Calculated properties

## unsupported 12-cation-layer slab model of the (10-10) surface of α-Al2O3 (corundum, R-3c), HCl adsorbed on both surfaces at 3 per 62 Å² each, indexed to lattice parameters 4.8, 4.8 and 13.0 Å
r²SCAN+rVV10 results
remark: not checked against measurements
surface stress along the 4.75 Å cell edge (tensile positive): -1.25 N/m
surface stress σs perpendicular to the 4.75 Å cell vector (negative if compressive): -2.41 N/m
absolute shear surface stress along the 4.75 Å lattice vector: 0.32 N/m

## Pt2CuIn (P4/mmm, no. 123)
r2SCAN meta-GGA results
remark: not checked against measurements
G/A (ballistic) across (001): 0.575 ×10¹⁵ S/m²
G/A (ballistic) across (100): 0.433 ×10¹⁵ S/m²
G/A (ballistic) across (110): 0.439 ×10¹⁵ S/m²
G/A (ballistic) across (101): 0.532 ×10¹⁵ S/m²
G/A (ballistic) across (111): 0.508 ×10¹⁵ S/m²
average Sharvin conductance per unit area over all plane orientations: 0.494 ×10¹⁵ S/m²

## a-InGaO (In:Ga = 3:1), O atom (bonded to 4 In; 3.23 Å from the defect) at an O vacancy (charge 0; the missing O was bonded to 2 In and 1 Ga; nearest metals Ga at 1.6 Å, In at 2.0 Å, In at 2.6 Å, In at 2.9 Å and In at 3.7 Å)
r2SCAN meta-GGA results
remark: not checked against measurements; a learned potential made the glass; with the core hole its sign may differ
initial-state O 1s core-level binding energy shift relative to the O average in the defect-free film: -0.01 eV
O 1s BE shift (initial state only, same atom, defective minus pristine): 0.06 eV

## a-InGaZnO4 at a low density of 4.75 g/cm³, O atom (bonded to 2 In and 1 Ga; 3.99 Å from the defect) at an O vacancy (charge +2; the missing O was bonded to 1 In, 1 Ga and 1 Zn; nearest metals Zn at 2.0 Å, In at 2.3 Å, Ga at 2.9 Å, Zn at 3.2 Å and Ga at 3.3 Å)
r2SCAN meta-GGA results
remark: such values missed their lab check; a learned potential made the glass
oxygen-17 quadrupolar coupling C_Q: 4.49 MHz
ηQ: 0.43

## isolated neutral V–Zn atom pair, lowest state found, referenced to the free atoms
scalar-relativistic ωB97M-V results
remark: not checked against measurements
interaction energy at a separation of 0.6 Å: 615.1 eV
interaction energy at a separation of 0.7 Å: 352.3 eV
interaction energy at a separation of 0.8 Å: 215.3 eV
interaction energy at a separation of 0.9 Å: 136.1 eV
interaction energy at a separation of 1 Å: 87.21 eV
interaction energy at a separation of 1.1 Å: 56.29 eV

## clean (110) surface of GaAs, C atom (bonded to 3 H and N; one of 2 alike) of intact adsorbed SiMe3(NMe2), coverage = 0.74/nm2
PBEsol ΔSCF on r²SCAN+rVV10 geometries results
remark: its lab check passed, but had no case like this
binding energy Eb of the carbon 1s level with respect to the vacuum level of the surface without adsorbates (calibrated to one measured line): 290.53 eV

## amorphous Si3N4 film surface with NH2 and NH site densities of 4.3 and 4.3 nm⁻², respectively, reaction N-H* + SiPh(OMe)3 → N-SiPh(OMe)2* + MeOH (SiPh(OMe)3 = trimethoxy(phenyl)silane), 1.16 nm² supercell, gas pressure 10 Pa
transition-state theory on optB88-vdW//r²SCAN+rVV10 results
remark: r2SCAN+rVV10 missed its lab check on sticking probabilities; its edge-sharing tetrahedra may be unusually reactive; one patch of a glass that a learned potential made; the adsorbed and transition states count from slightly different forms of the surface; the slab has a lower form
Arrhenius parameter Ea for the rate constant from the adsorbed state at 250 °C: 1.26 eV
common logarithm of the forward reaction rate coefficient (per second, from the adsorbed state) at 250 °C: -1.3

## amorphous In-Zn oxide (In:Zn = 1:5), Zn atom (bonded to 4 O; 2.54 Å from the defect) at interstitial H (charge +1; as a hydroxyl; nearest metals Zn at 2.3 Å, Zn at 2.4 Å, Zn at 2.4 Å, Zn at 2.5 Å and Zn at 2.9 Å)
LAK on r²SCAN geometries results
remark: such values missed their lab check; a learned potential made the glass; includes a lasting rearrangement of the glass
C_Q (e²qQ/h) of ⁶⁷Zn: 18.4 MHz

## gas-phase dissociative ionization e⁻ + BMeI → BMe + I⁺ + 2 e⁻
PBE0-D3(BJ)//ωB97X-D3(BJ) results
remark: not checked against measurements
reaction threshold energy from thermochemistry at 0 K: 13.17 eV

## elemental silver (Fm-3m, no. 225), off-center O_Ag
PBEsol + defect scattering theory results
Δρ0/c in the dilute limit: 7.58 μΩ cm per at.%

## C in fcc Rh (at the Σ7 (321)[-111] STGB), GB solute coverage = 1.23 atoms nm⁻²
r2SCAN meta-GGA results
remark: this method missed its lab check
segregation energy at the most stable site, relative to the most stable site in bulk Rh (negative = bound): -0.45 eV

## gas-phase reaction HfCpCl3 + SiF(OH)(OSiH3)2 → Hf(OSiF(OSiH3)2)Cl3 + CpH, second reactant: a molecular model of a silanol beside a fluoride; surface modeled: silica
ωB97X-D3(BJ) results
change in entropy from reactants to products at 298 K and 1 bar: -36.1 J/(mol K)
ΣZPE(products) − ΣZPE(reactants): -1.2 kJ/mol